r2SCAN meta-GGA gives Sr₃Ga₂Ge₂ in C2/m, #12 a Re(ε) at 633 nm of 5.5 and an Im(ε) at 633 nm of 11.